Hf₆IrBi₂ (space group P6̄2m, #189)
functional: DFT (r2SCAN)
colour CIELAB (L*): 78
colour CIELAB (a*): 1
colour CIELAB (b*): 4
colour CIELAB (C*): 4

tetragonal Sc<sub>3</sub>NiPd<sub>2</sub> (space group P4/mmm)
functional: DFT (r2SCAN)
colour CIELAB (L*): 69
colour CIELAB (a*): 6
colour CIELAB (b*): 14
colour CIELAB (C*): 16

monoclinic NiRhCu<sub>2</sub> (space group C2/m)
functional: DFT (r2SCAN)
colour CIELAB (L*): 84
colour CIELAB (a*): 0.00
colour CIELAB (b*): 3
colour CIELAB (C*): 3

CdSnBi2 (space group Fm-3m)
functional: r2SCAN+rVV10
colour CIELAB (L*): 90
colour CIELAB (a*): -2
colour CIELAB (b*): -5
colour CIELAB (C*): 5

tetragonal ScMg<sub>2</sub>Ag<sub>3</sub> (space group P4/mmm)
functional: DFT (r2SCAN)
colour CIELAB (L*): 82
colour CIELAB (a*): 2
colour CIELAB (b*): 9
colour CIELAB (C*): 10

tetragonal ordered CaGa<sub>3.5</sub>Al<sub>0.5</sub> (space group P-4m2)
functional: DFT (r2SCAN)
colour CIELAB (L*): 82
colour CIELAB (a*): 1
colour CIELAB (b*): -3
colour CIELAB (C*): 3

orthorhombic Y<sub>3</sub>Zn<sub>9</sub>Si<sub>2</sub> (space group Immm)
functional: DFT (r2SCAN)
colour CIELAB (L*): 80
colour CIELAB (a*): 0.00
colour CIELAB (b*): 0.00
colour CIELAB (C*): 1

tetragonal NiPdZnAl (space group P4mm)
functional: DFT (r2SCAN)
colour CIELAB (L*): 75
colour CIELAB (a*): 4
colour CIELAB (b*): 11
colour CIELAB (C*): 12

orthorhombic Y<sub>2</sub>RuRhZn (space group Imm2)
functional: DFT (r2SCAN)
colour CIELAB (L*): 75
colour CIELAB (a*): 6
colour CIELAB (b*): -2
colour CIELAB (C*): 6

tetragonal EuMg<sub>2</sub>H<sub>6</sub> (space group P4/mmm)
functional: DFT (r2SCAN)
colour CIELAB (L*): 44
colour CIELAB (a*): 0.00
colour CIELAB (b*): 6
colour CIELAB (C*): 6

HfZr2CoCu2Al3 (space group Amm2)
functional: DFT (r2SCAN)
colour CIELAB (L*): 77
colour CIELAB (a*): -1
colour CIELAB (b*): 1
colour CIELAB (C*): 1

orthorhombic Ag<sub>5</sub>Au (space group Cmmm)
functional: DFT (r2SCAN)
colour CIELAB (L*): 98
colour CIELAB (a*): -3
colour CIELAB (b*): 8
colour CIELAB (C*): 9